wurtzite gallium(III) nitride (No. 186), complex of a P substitutional on N and a F interstitial defect, charge -1, Cs symmetry, local vibrational mode: the 3rd highest of 9, mostly of atoms other than the defect's F, in a phonon gap by PBEsol at r²SCAN's lattice (remark: its lab check passed, but had no case like this; the structure may be metastable in r2SCAN) -> harmonic vibrational frequency 501 cm-1